Computed values

formula & space group & functional & result \\
\hline
tetragonal Fe2NiPt & #123 & EAM (force field) & elastic constant C44 85.30 GPa; Poisson's ratio from the Hill-averaged bulk and shear moduli 0.388; speed of sound (longitudinal, polycrystalline) 4.211 km/s; transverse elastic wave velocity in the polycrystal 1.800 km/s; θ_D from the mean sound velocity 266.5 K \\
orthorhombic BaSrPb2Zn2N4 & #38 & r²SCAN0 & theoretical direct band gap 1.547 eV \\